Calculated properties

When the dissociation of adsorbed PF₂O into adsorbed PF₂ and O on Rh(211) is calculated with rev-vdW-DF2, the length of the breaking O-P bond in the transition state is 2.55 Å, the imaginary frequency of the transition state (magnitude, rigid slab) is 87 cm^-1, the net Bader charge of the adsorbate at the transition state is -0.63 e and the zero-point energy contribution to the forward activation barrier is -0.04 eV.